Simulation summary

According to rev-vdW-DF2, a neutral La vacancy in SrLaCoH6 [F-43m] (36-atom cell, from the pure elements) (remark: doubtful: it includes the strain energy of another functional's geometry) has an E_form of 1.75 eV. At the DFT-r2SCAN level, Ge substituting for As (site 1 of 2) in As5Ca8P [I-4] (1 out of 10) shows an a of 8.934 Å, a unit-cell parameter c of 8.863 Å, an average of the 8 shortest interatomic distances from the doping site of 3.224 Å and a volume change per atom of 0.798 %. At the HISS level, a (100) slab of CdGeK2Se4 [I-42m] (t_film = 7.9 Å) shows a theoretical lowest direct band-gap energy E_dir of 3.593 eV. At the DFT-HSE06 level, a neutral La vacancy in La2ZnCrO6 [R-3] (40-atom cell) (remark: doubtful) shows a theoretical largest energy gap near the Fermi level of 1.727 eV. According to DFT-HSE06, KLiNb2O6 [R3] (remark: doubtful: the cell and its end members may not have kept one structure) has an E_mix (ref. LiNbO3 and KNbO3, both R3c) of 49.22 meV/atom. According to DFT-HSE06, a (101) slab of CuHf4P [P4/mcc] (t_film = 8.1 Å) has a work function of 3.63 eV. At the r2SCAN+D3(BJ) level, Cs2RuCl6 [Fm-3m] shows a maximum local spin moment of 1.417 μB. At the WC level, Bi substituting for Sn (site 6 of 7) in Ge2Si5Sn7 [Imm2] (1 out of 14) shows a DOS within ~0.4 eV of E_F of 0.210 states/eV per atom. At the vdW-DF-C09 level, Rh7Ni2 [P-31m] shows a magnetic moment per atom of 0.13 μB/atom. According to DFT-HSE06, Ti substituting for Ta in TaIr5Al4 [P4/mmm] (1 in 4) (remark: doubtful) has a ΔE_sub of -0.15 eV. At the HSE12s level, the (001) surface of Ti5Ru6Al [Immm] (6.4 Å film) shows a theoretical energy gap of 0.00 eV. According to r2SCAN+SOC, a (10-10) slab of Ru3V [P6_3/mmc] (t_film = 14.0 Å) has an E_surf of 2.54 J m-2.